A surface Zn atom (bonded to 3 S, and to O of the adsorbate; 0.3 Å below the adsorbate-free surface's top heavy atom) beside intact adsorbed MeOH on bare zinc-blende ZnS(110) (coverage 0.82 per nm²) was studied in r²SCAN+rVV10, where its shortest Zn–S bond length equals 2.29 angstrom, its largest bonded Zn–S distance equals 2.32 angstrom and its distance from surface Zn to the bonded O atom of the adsorbate equals 2.08 angstrom.